First-principles data

zinc-blende CdS [F-43m], interstitial Na by DD-RSH-CAM => closest sodium–sulfur distance, charge state +1 2.55 Å